Simulation summary

We ran r2SCAN on N at a vacancy of Au near Au on Al's site in AuAl in No. 11 (replacing one 2e Al atom whose nearest neighbor is Au at 2.61 Å, cell with β = 92°) (remark: not checked against measurements; may depend on the cell's size) and found that its formation energy relative to that of interstitial N next to a vacancy of Al, vacancy on the 2e Al site whose nearest neighbor is Au at 2.61 Å is -1.10 eV.